Calculated properties

When the reaction O-H* + Sn(tBu)(NMe2)3 → O-Sn(tBu)(NMe2)2* + HNMe2 (first ligand exchange) on hydroxylated α-Al₂O₃ (0001) with a bridging OH density of 15.3 nm⁻² (periodic cell with a 1.37 nm² cross section) is calculated with rev-vdW-DF2//r2SCAN+rVV10 (remark: not checked against measurements; includes a rearrangement after desorption; other bonds change too), the desorption energy of the gaseous product is -0.85 eV.
When the etch step *TiBr3 + *Br → TiBr4(g) (the Ti is an adatom, and takes Br from the terrace) on Br-covered Ti(0001) (3.4 Br atoms per nm² on the terrace) (lateral cell area of 1.19 nm²) is calculated with rev-vdW-DF2//r2SCAN+rVV10 (remark: not checked against measurements; its electronic state is in doubt; r2SCAN+rVV10's magnetism here may be an artefact), the desorption energy of the gaseous product is 5.73 eV.
When the etch step *OH + *OH → *O + H2O(g) (H2O forming from OH and a neighbouring OH; once the site has reacted with 2 HBr) on bare wurtzite ZnO(10-10) (1.34 nm² cell) is calculated with r2SCAN+rVV10 (remark: not checked against measurements; includes a rearrangement after desorption), the desorption energy of the gaseous product is 1.01 eV.
We ran HSE06-D3(BJ)//r2SCAN+rVV10 on the etch step (*Si)3SiH + Br(g) → (*Si)3Si• + HBr(g) (Br• taking H) on Si(111):H (1 H per top Si) (periodic slab with a lateral area of 1.15 nm²) (remark: not checked against measurements; the product is barely a minimum) and found that its desorption energy of the gaseous product is 0.31 eV.
When the etch step (*O)3Si(OH) + HF(g) + H2O(g) → (*O)2SiF(OH) + *OH + H2O(g) (HF breaking the Si-O back bond, with H2O as the proton's relay) on OH-covered amorphous SiO₂ (4.1 nm⁻²) (Si site with initial Si–O bond lengths of 1.60, 1.63, 1.64 and 1.64 Å, cell area 1.45 nm²) is calculated with rev-vdW-DF2//r2SCAN+rVV10 (remark: not checked against measurements; a better way to the gas may need less; one patch of a glass that a learned potential made; one site of one small amorphous model; the surface is metastable, as it has a lower form), the desorption energy of the gaseous product is 0.70 eV.
When the etch step *ZrF4 + *O + HF(g) + HF(g) → *ZrF4-F + *O-H + HF(g) (HF splitting its H-F bond over ZrF4 and O, with a second HF as the proton's relay) on ZrO₂(1̄11) (monoclinic), fluorinated, 18.0 F per nm² (initial-state d(Zr–O) = 1.97, 1.99, 2.24 Å, d(Zr–F) = 2.02, 2.07, 2.16, 2.36 Å, 1.33 nm² surface cell) is calculated with RPBE//r2SCAN+rVV10 (remark: not checked against measurements; a better way to the gas may need less; the surface is metastable, as it has a lower form), the desorption energy of the gaseous product is 0.12 eV.
We ran RPBE//r2SCAN+rVV10 on the etch step *Al + *OH + HBr(g) → *Al-Br + H2O(g) (HBr turning OH into H2O) on AlN(0001) surface with three quarters of its outermost Al atoms capped by OH and the remainder by H₂O (periodic slab with a lateral area of 1.00 nm²) (remark: not checked against measurements; includes a rearrangement after desorption; other bonds change too; the polar slab has an unscreened field; the surface is metastable, as it has a lower form) and found that its desorption energy of the gaseous product is -0.53 eV.
We ran RPBE//r2SCAN+rVV10 on the etch step *AsH2 + *AsH → *As + AsH3(g) (AsH3 forming from AsH2 and a neighbouring AsH; once the site has reacted with 3 HBr) on clean InAs(110) surface (lateral cell area of 1.57 nm²) (remark: not checked against measurements; a better way to the gas may need less; includes a rearrangement after desorption) and found that its desorption energy of the gaseous product is -0.72 eV.
When the etch step *Ga + *PH2 + HBr(g) → *Ga-Br + PH3(g) (HBr turning PH2 into PH3; once the site has reacted with 2 HBr) on clean GaP(110) surface (lateral cell area of 1.25 nm²) is calculated with HSE06-D3(BJ)//r2SCAN+rVV10 (remark: not checked against measurements; a better way to the gas may need less), the desorption energy of the gaseous product is 1.21 eV.
We ran rev-vdW-DF2//r2SCAN+rVV10 on the reaction O-H* + O-Ti(NMe2)3* → (O)2Ti(NMe2)2* + HNMe2 (later ligand exchange; following O-H* + Ti(NMe2)4 → O-Ti(NMe2)3* + HNMe2; the grafted Ti is bonded to one O and one OH of the surface) on hydroxyl-terminated hexagonal La₂O₃(0001) with a surface OH density of 10.0 nm⁻² (1.20 nm² slab cell) (remark: not checked against measurements; includes a rearrangement after desorption; other bonds change too) and found that its desorption energy of the gaseous product is -0.06 eV.
When the etch step (*Ge)2(*GeH)Si(OH) + HF(g) + H2O(g) → (*Ge)(*GeH)SiF(OH) + *GeH + H2O(g) (HF breaking the Si-Ge back bond, with H2O as the proton's relay) on (100)-oriented Si₀.₅Ge₀.₅ with every surface dimer passivated as Si–OH and Ge–H, on alternate sides of the dimer row (cleavage of the 2.39 Å bond of the Si initially coordinated by O at 1.66 Å and Ge at 2.39, 2.39 and 2.46 Å, cell area 1.22 nm²) is calculated with RPBE//r2SCAN+rVV10 (remark: not checked against measurements; a better way to the gas may need less; one random arrangement of the alloy), the desorption energy of the gaseous product is 0.20 eV.
We ran r2SCAN+rVV10 on the etch step *WOF + *F → WOF2(g) (the W is an adatom, and takes F from the terrace) on F-covered W(110) (0.9 F atoms per nm² on the terrace) (lateral cell area of 1.13 nm²) (remark: not checked against measurements; a structure isn't fully relaxed; its electronic state is in doubt; the open-shell product is less sure) and found that its desorption energy of the gaseous product is 5.05 eV.
We ran rev-vdW-DF2//r2SCAN+rVV10 on the etch step *Zr + *NH2 + HCl(g) → *Zr-Cl + NH3(g) (HCl turning NH2 into NH3; once the site has reacted with 2 HCl) on bare ZrN(100) (1.36 nm² cell) (remark: not checked against measurements; a better way to the gas may need less) and found that its desorption energy of the gaseous product is 1.40 eV.
When the etch step *OH + *OH → *O + H2O(g) (H2O forming from OH and a neighbouring OH; once the site has reacted with 2 HCl) on clean bixbyite Y₂O₃(111) surface (periodic slab with a lateral area of 1.94 nm²) is calculated with RPBE//r2SCAN+rVV10 (remark: not checked against measurements; a better way to the gas may need less), the desorption energy of the gaseous product is 0.82 eV.
We ran HSE06-D3(BJ)//r2SCAN+rVV10 on the ligand transfer Cl* + Sn(acac)2 → acac* + SnCl(acac), which hands acac to a top Zn atom (originally bonded to 4 Cl) on delta-ZnCl₂ (100) (lateral cell area of 1.82 nm²) (remark: not checked against measurements; includes a rearrangement after desorption; the product has a lower form) and found that its desorption energy of the gaseous product is 0.08 eV.
When the etch step *AlF + *F → AlF2(g) (the Al is an adatom, and takes F from the terrace) on F-covered Al(111) (8.2 F atoms per nm² on the terrace) (lateral cell area of 1.10 nm²) is calculated with r2SCAN+rVV10 (remark: not checked against measurements; includes a rearrangement of the surface; other bonds change too; the open-shell product is less sure), the desorption energy of the gaseous product is 2.75 eV.
When the etch step *AsH2 + *AsH → *As + AsH3(g) (AsH3 forming from AsH2 and a neighbouring AsH; once the site has reacted with 3 HCl) on pristine In₀.₅Ga₀.₅As(110) (periodic slab with a lateral area of 1.46 nm²) is calculated with RPBE//r2SCAN+rVV10 (remark: not checked against measurements; includes a rearrangement after desorption; other bonds change too; the alloy is an ordered stand-in; the product's form varies between like surfaces), the desorption energy of the gaseous product is -0.95 eV.